DFT results

NiPtO3 (R-3) | r2SCAN+U | average self-force constant of Ni: 188 N/m | average self-force constant of Pt: 686 N/m | average self-force constant of O: 255 N/m
Li2CoCl4 (P2/m, No. 10) | r2SCAN+U | average self-force constant of Li: 24 N/m | average self-force constant of Co: 106 N/m | average self-force constant of Cl: 66 N/m
La2ScCrS6 (P21/c) | r²SCAN | average self-force constant of La: 109 N/m | average self-force constant of Sc: 135 N/m | average self-force constant of Cr: 160 N/m | average self-force constant of S: 110 N/m
cristobalite-type boron arsenate (I-4, No. 82) | r²SCAN | average self-force constant of B: 474 N/m | average self-force constant of As: 820 N/m | average self-force constant of O: 366 N/m
Hg2OCl (C2/c, No. 15) | r²SCAN | average self-force constant of Hg: 141 N/m | average self-force constant of O: 157 N/m | average self-force constant of Cl: 46 N/m
iron phosphate (Pna21, No. 33) | r2SCAN+U | average self-force constant of Fe: 366 N/m | average self-force constant of P: 990 N/m | average self-force constant of O: 357 N/m
LiNdP4N8 (Pnma, No. 62) | r²SCAN | average self-force constant of Li: 78 N/m | average self-force constant of Nd: 162 N/m | average self-force constant of P: 778 N/m | average self-force constant of N: 444 N/m
BiCoO(PO4) (P21/c, No. 14) | r2SCAN+U | average self-force constant of Bi: 212 N/m | average self-force constant of Co: 165 N/m | average self-force constant of P: 961 N/m | average self-force constant of O: 290 N/m
zircon-type lutetium orthovanadate (I41/amd, No. 141) | r²SCAN | average self-force constant of Lu: 208 N/m | average self-force constant of V: 821 N/m | average self-force constant of O: 251 N/m
yttrium carbodiimide (R-3c, No. 167) | r²SCAN | average self-force constant of Y: 211 N/m | average self-force constant of C: 893 N/m | average self-force constant of N: 514 N/m
monoclinic scandium oxyfluoride | r²SCAN | average self-force constant of Sc: 274 N/m | average self-force constant of O: 224 N/m | average self-force constant of F: 106 N/m
Li4SrP2 (R-3m, No. 166) | r²SCAN | average self-force constant of Li: 52 N/m | average self-force constant of Sr: 72 N/m | average self-force constant of P: 93 N/m
mu-Ta7Co6 | r²SCAN | average self-force constant of Ta: 191 N/m | average self-force constant of Co: 166 N/m
RhSbO4 (P21/c, No. 14) | r²SCAN | average self-force constant of Rh: 503 N/m | average self-force constant of Sb: 536 N/m | average self-force constant of O: 266 N/m
In2Si2O7 (C2/m) | r²SCAN | average self-force constant of In: 267 N/m | average self-force constant of Si: 723 N/m | average self-force constant of O: 318 N/m
CaScGaS4 (Imma) | r²SCAN | average self-force constant of Ca: 123 N/m | average self-force constant of Sc: 120 N/m | average self-force constant of Ga: 144 N/m | average self-force constant of S: 116 N/m